hybrid DFT (HSE06) run on F5 Pa1 (I422) finished: theoretical band-gap energy = 4.5 eV